{"compound": "In3Ga3As5P", "space_group": "Cm", "method": "HSE06", "remark": "doubtful: it includes the strain energy of another functional's geometry", "energy of mixing from InGaAs2 and InGaP2 in the R3m structure [meV/atom]": 9.472}